Simulation summary

| Crystal | Symmetry | Case | Functional | E_vac − E_VBM [eV] |
|---|---|---|---|---|
| Cu2ZnSiS4 | Pmn21 | (010) surface | r²SCAN | 5.10 |
| Cu₃O₂(O₂) | P1̄ | (102) surface plane | r2SCAN+U+rVV10 | 6.10 |